Crystal & Symmetry & Functional & Phonon mean free path at which the normalized cumulative κ$_L$ reaches 0.5 (BTE with HSE06, T = 300 K) [nm] & Four-phonon scattering rate normalized to the total rate for heat-carrying phonons at 300 K (BTE at the HSE06 level) [%] & Ratio of polycrystalline to single-crystal lattice thermal conductivity for 50 nm grains at 300 K in HSE06 [%] \\
\hline
V$_2$CaO$_5$ & #59 & HSE06 hybrid DFT & 10.0 & 8.8 & 72.7 \\